Simulation summary

Crystal & Space group & Functional & Result \\
\hline
Ti₃SnO₈ (titanium tin oxide) & #71 & r²SCAN & electron effective mass 1.10 m_e \\
intermetallic EuPtIn & #62 & r²SCAN & elastic constant (C11) 106 GPa; elastic constant (C12) 63.6 GPa; elastic constant (C13) 51.4 GPa; elastic constant (C22) 110 GPa; elastic constant (C23) 80.0 GPa; elastic constant (C33) 125 GPa \\
C3F4 & Pbcn & r2SCAN+rVV10 shifted to the HSE06 gap & refractive index at long wavelengths 1.54; electronic permittivity 2.36; refractive index at 589 nm 1.55; birefringence at long wavelengths 0.019; birefringence at 589 nm 0.024; Abbe number 64 \\
intermetallic Y₃Mg₇Ru & #194 & r²SCAN & states at the Fermi level per eV per atom of its element (Y 4d) 0.90; states at the Fermi level per eV per atom of its element (Ru 4d) 0.30 \\
intermetallic Pt₃Ga₂ & #194 & r²SCAN & mean Bader charge (Pt) -0.59 e; mean Bader charge (Ga) 0.88 e \\
C6H18I6N2Pb & P21/c & r2SCAN+rVV10 shifted to the HSE06 gap & onset of direct absorption at 1 per μm 2.89 eV; computed onset above band gap 0.03 eV; onset of direct absorption at 10 per μm 3.42 eV; direct absorption at 589 nm 0.00 per μm; efficiency of an ideal solar cell 0.5 μm thick by direct absorption 5.8 % \\
K₂PbNi(NO₂)₆ (potassium lead hexanitronickelate(II)) & #202 & r2SCAN+U & electrons per atom (filled shells, K 3p) 6.0; band centre from the valence band top (filled shells, K 3p) -13.24 eV; electrons per atom (filled shells, Pb 6s) 2.0; band centre from the valence band top (filled shells, Pb 6s) -5.99 eV; electrons per atom (filled shells, Pb 6p) 1.1; band centre from the valence band top (filled shells, Pb 6p) -3.42 eV \\
Sc₄ZrN₄ (scandium zirconium nitride) & #87 & r²SCAN & unscreened plasma energy of free electrons 3.33 eV; least unscreened plasma energy over polarisations 2.57 eV; lowest plasmon 13.89 eV; plasmonic quality −ε1/ε2 at 633 nm 0.34; sunlight absorbed by an opaque piece 54 %; daylight through a 10 nm film 62 % \\